First-principles data

| Compound | Symmetry | Case | Theory | Remark | Surface energy [J/m2] | experiment |
|---|---|---|---|---|---|---|
| (0001)-oriented trigonal Ir2Pt surface | P-3m1 | 13.4 Å thick film | r²SCAN+SOC | - | 2.7 | - |
| (110)-oriented half-Heusler GeNiZr surface | F-43m | 10.3 Å thick film | vdW-DF | doubtful: it includes the strain energy of another functional's geometry | 2.1 | - |
| hcp Ni | P63/mmc | (11-20) surface, 7.3 Å film | WC | doubtful: it includes the strain energy of another functional's geometry | 2.6 | Ni (Fm-3m): mean surface energy 1.94 J/m² (at melting point, in vacuum, zero creep) |
| Ca2NiCu | R3m | (11-20) surface, 6.1 Å film | MACE-MPA-0 (machine-learned potential) | - | 0.7 | - |
| alpha-CuAlBr4 | P-42c | (101) surface, 5.0 Å film | HSE06 hybrid DFT | - | 0.1 | - |
| (11-20)-oriented trigonal BeHSbSr surface | P3m1 | 16.8 Å thick film | r²SCAN+D3(BJ)-ATM | - | 0.9 | - |
| Mo6Ag | Fmmm | (010) surface, 8.8 Å film | r2SCAN meta-GGA | - | 2.6 | - |
| (100)-oriented orthorhombic O3Sr surface | Aea2 | 17.6 Å thick film | DFT-LDA | doubtful: it includes the strain energy of another functional's geometry | 0.6 | - |
| Ba3In2Bi4 | C2/m | (010) surface, 9.8 Å film | r²SCAN+SOC | doubtful: it includes the strain energy of another functional's geometry | 0.5 | - |
| Ca3Mg4 | I4/mmm | (101) surface, 11.1 Å film | MEAM (force field) | - | 0.6 | - |
| AgAl | P4/nmm | (100) surface, 4.3 Å film | DFT (PBEsol) | - | 1.2 | - |
| (111)-oriented vacancy-ordered double perovskite Br6Cs2Te surface | - | 18.8 Å thick film | r2SCAN meta-GGA | - | 0.1 | - |